Q: What does r2SCAN give for the (100) surface plane of Zr₂NiSi [P2₁/m] (spin-unpolarized)?
A: The E_vac − EF is 3.35 eV.

Task: estimate the r2SCAN+rVV10 result for Hg₂BeTe₃ [Cc].
Answer: calculated bandgap 0.73 eV

Task: estimate the r2SCAN+D4 result for Ge₂Te₃ [P-31m].
Answer: density 5.89 g/cm3, formation energy with respect to competing phases 20 meV/atom and total DOS at the Fermi energy 0.40 per eV per atom

Q: What does r2SCAN+U give for Mn₃Nb₆O₁₁ [P-3m1]?
A: The MFP above which phonons contribute half of κL at 300 K from the Boltzmann transport equation with r²SCAN+U is 100.5 nm and the four-phonon scattering fraction for heat-carrying modes at 300 K from the Boltzmann transport equation with r2SCAN+U is 3.4 %.

Task: estimate the r2SCAN+U, with HSE06's ε∞ result for beta-Mn2V2O7 [C2/m].
Answer: maximum zone-center phonon frequency with LO-TO splitting 1002 cm⁻¹ and largest principal refractive index 2.27

Q: What does r2SCAN+rVV10 give for Zr₂RhCu [P2₁/m]?
A: The density is 8.17 g/cm3, the formation energy with respect to competing phases is -10 meV/atom, the atomisation energy per atom is 5.98 eV atom⁻¹ and the total DOS at the Fermi energy is 0.54 per eV per atom.

Q: What does r2SCAN+rVV10 give for Ga₄SnSe₇ [Pc]?
A: The magnetization M is 0.00 μB per atom.

Q: What does Boltzmann equation in r2SCAN+rVV10 give for CsInI₂ [P2₁/c]?
A: The mean relative phonon linewidth at 300 K (BTE, r2SCAN) is 11.78 %.

Task: estimate the r2SCAN result for calcium selenide [F-43m].
Answer: density 2.80 g/cm3, formation energy with respect to competing phases 307 meV/atom and atomisation energy per atom 4.32 eV atom⁻¹
In the lab, CaSe (Fm-3m) shows a density of 3.82 g/cm³ and a cohesive energy of 185 kcal/mol (six-coordinate structure).

Q: What does HSEsol give for CsRb₂LuTe₃ [C2/m]?
A: The low-frequency dielectric constant is 7.2.

Q: What does r2SCAN+DMFT at 600 K with no U on the anions and a fixed double counting give for Mn₇GaN₂ [P4/mmm]?
A: The T_vis of a 10 nm metal film from DMFT is 26 %, the band gap in the paramagnetic state (DMFT optics) is 0.0 eV, the DMFT optical spectral weight below 0.5 eV relative to band theory is 56 %, the DMFT absorption coefficient at 5000 nm is 21.2 per μm, the R(5000 nm) from DMFT is 79 % and the solar-weighted absorptance of a smooth, flat surface from dynamical mean-field theory is 43.9 %.

Task: estimate the r2SCAN result for monazite-type calcium selenate.
Answer: calculated bandgap 4.54 eV